Crystal	Symmetry	Theory	Result
VFe$_{6}$Co	P4/mmm	DFT (r2SCAN)	small-sphere absorption in water over the 400–700 nm range 11 μm²/μm³; small-sphere absorption in water over the 700–1350 nm range 4.4 μm²/μm³
Zr$_{4}$Co$_{3}$Ga$_{16}$	P4/mmm	DFT (r2SCAN)	N(E$_{F}$) 0.34 per eV per atom
Mg$_{2}$Al$_{2}$Se$_{5}$	P$\bar{3}$m1	r²SCAN+rVV10 shifted to the HSE06 gap	n$_{⊥c}$ (λ = 589 nm) 2.47; refractive index along the c axis at 589 nm 2.56
GdAuS$_{2}$	R$\bar{3}$m	r²SCAN+rVV10	effective mass of electrons in the (001) plane 0.91 m_0; effective electron mass in the c direction 0.80 m_0
LaMnO3	C2/c	DFT (r2SCAN)	mean local plus induced spin moment per Mn atom 3.98 Bohr magnetons
UNp2HfN4	P2/m	DFT (r2SCAN)	average volume per atom 14 Å^3/atom
Cs3AuTe2	R-3c	r²SCAN+rVV10	calculated minimum direct energy gap 2.25 eV; calculated E$_{gap}$ with SO coupling 2.04 eV
NbRu$_{4}$Sn$_{3}$	I4/mmm	DFT (r2SCAN)	bulk modulus (K) 209 GPa
InOAt	Pmmn	r²SCAN+rVV10 shifted to the HSE06 gap	calculated absorption onset energy minus bandgap 0.45 eV; energy at which direct absorption first reaches 10 per micrometre 3.25 eV; optical absorption coefficient for vertical transitions at a wavelength of 589 nm 3.6 per μm; photovoltaic efficiency limit of a 0.5 μm film from direct optical transitions 19.6 %
MgPd$_{14}$Zn	P4/mmm	DFT (r2SCAN)	mean Bader charge on magnesium atoms 1.62 e; mean Bader charge on palladium atoms -0.16 e; mean Bader charge on zinc atoms 0.59 e
La$_{2}$NiScS$_{5}$	Cmc2$_{1}$	DFT (r2SCAN)	net spin moment 0.0 Bohr magnetons per atom
ZnSc5Se4	I4/m	DFT (r2SCAN)	first-neighbor distance r(Zn–Sc) 2.65 angstrom; first-neighbor distance r(Sc–Se) 2.72 angstrom